Q: What does hybrid DFT (HSE06) give for tetragonal BaWO4?
A: The lattice parameter along the a axis is 5.659 Å, the c-axis length is 12.72 Å, the ρ is 6.281 g/cc and the nearest-neighbor distance averaged over all atoms is 1.945 Å.
In experiments on it, a = 5.614, c = 12.715 Å (tetragonal) and the density is 6.4 g/cm³ (tetragonal).

Q: What does DFT (r2SCAN) give for Ag4Zn5Al in P4/mmm?
A: The lattice parameter along the a axis is 2.888 Å, the c-axis length is 18.63 Å, the ρ is 8.394 g/cc and the nearest-neighbor distance averaged over all atoms is 2.752 Å.